According to PBE0-D3(BJ)/SMD//B3LYP-D4, aqueous-phase scission of the zirconium–oxygen bond in Zr(OH)F2-OZr(OH)3 (a molecular model for ZrO2) by the OH⁻ ion (explicit solvation by 3 extra waters, 1 molar etchant, hydrolytic mechanism) (remark: this method missed its lab check; includes the metal's uptake of water; the metal may hold too few waters; forms with a further bridge, which can be much lower, were left out) has a Gibbs energy of the reactant complex relative to the separated reactants (25 °C) of -114.8 kJ/mol, a Gibbs energy of the transition state relative to the separated reactants (Zr-O breaks, 25 °C) of -62.1 kJ/mol and a Gibbs energy of the product complex relative to the separated reactants (25 °C) of -79.4 kJ/mol.
According to LC-ωPBE-D3(BJ)/SMD//B3LYP-D4, the breaking of the Si-N bond by HF2⁻(aq) in SiN_x modeled as the cluster Si(OH)3-NHSiH3 (explicit solvation by 2 further H2O, 1 mol dm⁻³ etchant, by an associative mechanism) (remark: this method missed its lab check) has a Gibbs energy of the reactant complex relative to the separated reactants (25 °C) of 9.1 kJ/mol, a Gibbs energy of the first transition state relative to the separated reactants (Si-F forms, 25 °C) of 48.6 kJ/mol, a Gibbs energy of the first intermediate relative to the separated reactants (adduct, 25 °C) of 28.5 kJ/mol, a Gibbs energy of the second transition state relative to the separated reactants (2 H transfers, 25 °C) of 52.6 kJ/mol, a Gibbs energy of the second intermediate relative to the separated reactants (adduct, 25 °C) of 9.5 kJ/mol and a Gibbs energy of the third transition state relative to the separated reactants (Si-N breaks, 25 °C) of 18.3 kJ/mol.
According to PBE0-D3(BJ)/SMD//B3LYP-D4, the aqueous cleavage of the Si-N bond of Si(SiH3)3-NHSiH3 (a cluster model of silicon-rich nitride) by acid hydrolysis with H3O⁺ (3 further explicit waters, etchant at 1 mol/L, associative path) (remark: this method missed its lab check) has a Gibbs energy of the reactant complex relative to the separated reactants (25 °C) of 18.9 kJ/mol, a Gibbs energy of the intermediate relative to the separated reactants (adduct, 25 °C) of 36.3 kJ/mol and a Gibbs energy of the product complex relative to the separated reactants (25 °C) of -20.3 kJ/mol.
At the ωB97M-V/SMD//B3LYP-D4 level, the aqueous cleavage of the Ge-Si bond of GeH3-SiH3 (a cluster model of SiGe) by OH⁻ with N(CH3)4⁺ (3 further explicit waters, etchant at 1 mol/L, its parts already together, direct path with no adduct) (remark: this method missed its lab check) shows a Gibbs energy of the reactant complex relative to the separated reactants (25 °C) of 26.0 kJ/mol, a Gibbs energy of the first transition state relative to the separated reactants (Ge-O forms and Ge-Si breaks, 25 °C) of 102.9 kJ/mol, a Gibbs energy of the intermediate relative to the separated reactants (with the bond broken and a new group on the center, 25 °C) of 93.5 kJ/mol, a Gibbs energy of the second transition state relative to the separated reactants (H transfer, 25 °C) of 108.3 kJ/mol and a Gibbs energy of the product complex relative to the separated reactants (25 °C) of 15.3 kJ/mol.
At the LC-ωPBE-D3(BJ)/SMD//B3LYP-D4 level, the aqueous cleavage of the Si-Br bond of Si(SiH3)3-Br (a cluster model of silicon after a halogen's etch) by F⁻ (1 further explicit water, etchant at 1 mol/L, associative path) (remark: this method missed its lab check; with so few waters the separated reactants lie too high, so the etchant seems too reactive) shows a Gibbs energy of the reactant complex relative to the separated reactants (25 °C) of 29.1 kJ/mol, a Gibbs energy of the intermediate relative to the separated reactants (adduct, 25 °C) of -64.4 kJ/mol and a Gibbs energy of the product complex relative to the separated reactants (25 °C) of -70.2 kJ/mol.
According to PBE0-D3(BJ)/SMD//B3LYP-D4, the silicon nitride wet-etch step in which H2O cleaves the Si-N bond of the model cluster Si(OH)3-NHSiH3 in aqueous solution (neat H₂O, associative path, 4 added explicit H₂O) (remark: this method missed its lab check) has a Gibbs energy of the reactant complex relative to the separated reactants (25 °C) of 10.8 kJ/mol, a Gibbs energy of the first transition state relative to the separated reactants (Si-O forms, 25 °C) of 76.7 kJ/mol, a Gibbs energy of the first intermediate relative to the separated reactants (adduct, 25 °C) of 72.9 kJ/mol, a Gibbs energy of the second intermediate relative to the separated reactants (adduct, 25 °C) of 79.9 kJ/mol, a Gibbs energy of the third intermediate relative to the separated reactants (adduct, 25 °C) of 30.1 kJ/mol and a Gibbs energy of the fourth transition state relative to the separated reactants (Si-N breaks, 25 °C) of 32.4 kJ/mol.
According to ωB97M-V/C-PCM//B3LYP-D4, the aqueous cleavage of the In-N bond of In(NH2)2(NH3)-NHIn(NH2)2(NH3) (a cluster model of InN) by H2O2 (keeping its O-O bond) (3 further explicit waters, etchant at 1 mol/L, a path on which the metal first binds the new group) (remark: this method missed its lab check; includes the metal's uptake of water; the metal may hold too few waters; forms with a further bridge, which can be much lower, were left out) has a Gibbs energy of the reactant complex relative to the separated reactants (25 °C) of -168.1 kJ/mol, a Gibbs energy of the first transition state relative to the separated reactants (In-O forms, 25 °C) of -154.1 kJ/mol, a Gibbs energy of the intermediate relative to the separated reactants (with the bond whole and a new group other than water on the metal, 25 °C) of -189.0 kJ/mol, a Gibbs energy of the second transition state relative to the separated reactants (In-N breaks, 25 °C) of -140.2 kJ/mol and a Gibbs energy of the product complex relative to the separated reactants (25 °C) of -166.5 kJ/mol.
At the ωB97M-V/SMD//B3LYP-D4 level, the aqueous cleavage of the Si-O bond of Si(OSiH3)(OH)2-OSiH3 (a cluster model of SiO2) by water (1 further explicit water, in pure water, associative path) (remark: this method missed its lab check) shows a Gibbs energy of the reactant complex relative to the separated reactants (25 °C) of 13.3 kJ/mol, a Gibbs energy of the first transition state relative to the separated reactants (Si-O forms and 2 H transfers, 25 °C) of 112.3 kJ/mol, a Gibbs energy of the intermediate relative to the separated reactants (adduct, 25 °C) of 76.2 kJ/mol, a Gibbs energy of the second transition state relative to the separated reactants (Si-O breaks, 25 °C) of 76.5 kJ/mol and a Gibbs energy of the product complex relative to the separated reactants (25 °C) of 27.6 kJ/mol.
At the LC-ωPBE-D3(BJ)/SMD//B3LYP-D4 level, the aqueous cleavage of the W-O bond of WO2(OH)-OWO2OH (a cluster model of WO3) by water (3 further explicit waters, in pure water, hydrolysis) (remark: this method missed its lab check; includes the metal's uptake of water; the metal may hold too few waters; forms with a further bridge, which can be much lower, were left out) shows a Gibbs energy of the reactant complex relative to the separated reactants (25 °C) of -48.3 kJ/mol, a Gibbs energy of the transition state relative to the separated reactants (W-O breaks, 25 °C) of -11.4 kJ/mol and a Gibbs energy of the product complex relative to the separated reactants (25 °C) of -16.2 kJ/mol.
At the r2SCAN-D4/SMD//B3LYP-D4 level, the attack of HF2⁻, accompanied by NH4⁺, that cleaves the Ge–Si bond of Ge(SiH3)3-SiH3 (a molecular model of SiGe) in water (direct reaction with 1 M pre-associated etchant without forming an adduct, 3 extra explicit solvent waters) (remark: this method missed its lab check) shows a Gibbs energy of the reactant complex relative to the separated reactants (25 °C) of 29.5 kJ/mol, a Gibbs energy of the transition state relative to the separated reactants (Ge-F forms, Si-F forms, Ge-Si breaks and H transfer, 25 °C) of 182.4 kJ/mol and a Gibbs energy of the product complex relative to the separated reactants (25 °C) of 46.2 kJ/mol.
According to r2SCAN-D4/SMD//B3LYP-D4, H3O⁺ attack on SiF3-SiH3 (a molecular model of silicon) in water with hydrolysis of the Si–Si bond (explicit solvation by 3 further H2O, 1 mol dm⁻³ etchant, by an associative mechanism) (remark: this method missed its lab check; probably too high, as the hydronium must stay beside the bond) has a Gibbs energy of the reactant complex relative to the separated reactants (25 °C) of 36.1 kJ/mol, a Gibbs energy of the first transition state relative to the separated reactants (Si-O forms and H transfer, 25 °C) of 95.7 kJ/mol, a Gibbs energy of the intermediate relative to the separated reactants (adduct, 25 °C) of 59.7 kJ/mol, a Gibbs energy of the second transition state relative to the separated reactants (Si-Si breaks and H transfer, 25 °C) of 157.9 kJ/mol and a Gibbs energy of the product complex relative to the separated reactants (25 °C) of -62.2 kJ/mol.
According to LC-ωPBE-D3(BJ)/SMD//B3LYP-D4, the aqueous cleavage of the Ge-O bond of Ge(OH)3-OH by H2O2 (keeping its O-O bond) (3 further explicit waters, etchant at 1 mol/L, associative path) (remark: this method missed its lab check) has a Gibbs energy of the reactant complex relative to the separated reactants (25 °C) of 24.2 kJ/mol and a Gibbs energy of the third intermediate relative to the separated reactants (adduct, 25 °C) of 46.0 kJ/mol.